Calculated properties

formula & space group & case & method & remark & result \\
\hline
carborundum & C2/m & [100] axis strained uniaxially by -1.2% & PET-OMat-S (machine-learned potential) & - & strain energy per atom 1.860 meV/atom; stress along the uniaxial loading direction (positive for tension) -4.498 GPa \\
La2 O4 Se1 Te1 Y2 & Amm2 & biaxially strained by -2% in the (001) plane & r2SCAN & - & strain energy per atom 10.12 meV/atom; average in-plane stress (tensile positive) -4.166 GPa \\
Al2 Ca1 Te4 & P4/nbm & biaxially strained by -0.5% in the (001) plane & SevenNet-l3i5 (machine-learned potential) & - & strain energy per atom 0.247 meV/atom; average in-plane stress (tensile positive) -0.246 GPa \\
O4 W2 Zn1 & Fd-3m & biaxially strained by -2.25% in the (111) plane & PET-MAD-S 1.6 (machine-learned potential) & - & strain energy per atom -0.226 meV/atom; average in-plane stress (tensile positive) 0.174 GPa \\
As3 Cs2 Mg4 Na2 Sb1 & I4mm & biaxially strained by -1.2% in the (001) plane & r2SCAN & - & strain energy per atom 1.658 meV/atom; average in-plane stress (tensile positive) -0.735 GPa \\
Ca2 Cd3 Se4 Te1 & Cm & [100] axis strained uniaxially by +1.5% & r2SCAN & - & strain energy per atom 1.330 meV/atom; stress along the uniaxial loading direction (positive for tension) 1.104 GPa \\
Al2 As3 Ga2 P1 & Fmm2 & biaxially strained by -0.75% in the (001) plane & OFR2 & - & strain energy per atom 0.971 meV/atom; average in-plane stress (tensile positive) -0.938 GPa \\
pyrite-type GeN2 & Pa-3 & +1.5% biaxial (001) strain at constant perpendicular cell length & r2SCAN-L & - & strain energy per atom 6.149 meV/atom; average in-plane stress (tensile positive) 8.394 GPa \\
Ga1 I1 O6 Pb1 & P312 & biaxially strained by +0.5% in the (0001) plane & PBEsol & - & strain energy per atom 0.540 meV/atom; average in-plane stress (tensile positive) 1.243 GPa \\
Ga2 In3 P4 Sb1 & R3m & biaxially strained by -0.8% in the (0001) plane & PBEsol & - & strain energy per atom 1.320 meV/atom; average in-plane stress (tensile positive) -1.078 GPa \\
Al3 Ga1 Mo4 Zr4 & Amm2 & biaxially strained by +2.4% in the (001) plane & HSE06 & doubtful & strain energy per atom 19.69 meV/atom \\
Ag1 In3 Sb2 Te2 & P-4m2 & biaxially strained by +2% in the (001) plane & BLYP & - & strain energy per atom 3.796 meV/atom; average in-plane stress (tensile positive) 0.783 GPa \\
barium carbonate & R3m & biaxially strained by +1% in the (0001) plane & WC & - & strain energy per atom 0.883 meV/atom; average in-plane stress (tensile positive) 0.957 GPa \\
Pb5 S3 Se2 & R-3m & [0001] axis strained uniaxially by -1.5% & LDA & - & strain energy per atom 0.965 meV/atom; stress along the uniaxial loading direction (positive for tension) -0.765 GPa \\
GaAlAsSb & Pmm2 & -1.6% biaxial strain in the (001) plane & MACE-MPA-0 (machine-learned potential) & - & strain energy per atom 3.132 meV/atom; average in-plane stress (tensile positive) -1.188 GPa \\
Hg1 In1 P1 Te1 & R3m & biaxially strained by +3% in the (10-10) plane & LDA & - & strain energy per atom 14.81 meV/atom; average in-plane stress (tensile positive) 2.683 GPa \\